Simulation summary

reaction Rh(EtCp)(cod)* + O* → Rh(cyclo[C(CHCH3)CHCHCHCH])(cod)* + OH* on Rh(111) precovered with 7.6 O per nm², 1.57 nm² cell, cod: 1,5-cyclooctadiene by r2SCAN+rVV10//rev-vdW-DF2 (remark: the same calculation in rev-vdW-DF2 missed its lab check on clean surfaces' barriers; includes a transfer of charge that depends on the cell, and is probably overstated; the layer has a lower arrangement that the search missed; the search may have missed a lower arrangement of the layer; a lower minimum lies just before the saddle; the slab's lower magnetic state isn't used) -> activation energy E<sub>a</sub> (reference: reactants adsorbed separately) 0.74 eV